Calculated properties

[DFT (r2SCAN)] tetragonal Mn2NiCuN (P4/mmm): states at the Fermi level per eV per atom of its element (Mn 3d) = 0.38, states at the Fermi level per eV per atom of its element (Ni 3d) = 0.40, states at the Fermi level per eV per atom of its element (Cu 3d) = 0.079, states at the Fermi level per eV per atom of its element (N 2p) = 0.092
[r2SCAN+rVV10] monoclinic Sr2Ag2US6 (C2/m): distance to the next valence band = 0.73 eV
[DFT (r2SCAN)] hexagonal Sc4C2SbSe (P-6m2): energy of formation = -1.13 eV per atom
[r2SCAN+rVV10] monoclinic SnGe2Se6 (C2/c): volume = 28.1 Å³ per atom
[DFT (r2SCAN)] hexagonal Fe6Ge2B (P-62m): magnetisation = 1.56 T, spin polarisation at Fermi level = -72 %
[DFT (r2SCAN)] triclinic LiGaMo2O8 (P-1): mean Bader charge (Li) = 0.92 e, mean Bader charge (Ga) = 2.09 e, mean Bader charge (Mo) = 2.77 e, mean Bader charge (O) = -1.07 e
[r2SCAN+rVV10] tetragonal K2AgSnBr6 (I4/m): resistivity times mean free path along worst axis = 69.5 ×10⁻¹⁶ Ω m²
[DFT (r2SCAN)] tetragonal Y2NbIr4Ga3 (P-4m2): bulk modulus = 153 GPa
[DFT (r2SCAN)] monoclinic ordered AuIn0.75Ga0.25 (P2/c): states at Fermi level with spin-orbit coupling = 0.32 per eV per atom
[r2SCAN+rVV10] tetragonal ordered MgTe0.75Se0.25 (P-4m2): mean electron mass = 0.26 electron masses
[DFT (r2SCAN)] orthorhombic EuMgF4 (Cmcm): electrons per atom (filled shells, Eu 5d) = 0.6, band centre from the valence band top (filled shells, Eu 5d) = -8.19 eV, electrons per atom (filled shells, Eu 4f) = 7.0, band centre from the valence band top (filled shells, Eu 4f) = -0.14 eV, electrons per atom (filled shells, F 2p) = 5.7, band centre from the valence band top (filled shells, F 2p) = -7.63 eV
[DFT (r2SCAN)] tetragonal ZrCr2Al4 (I4/mmm): colour CIELAB (L*) = 74, colour CIELAB (a*) = 7, colour CIELAB (b*) = -4, colour CIELAB (C*) = 8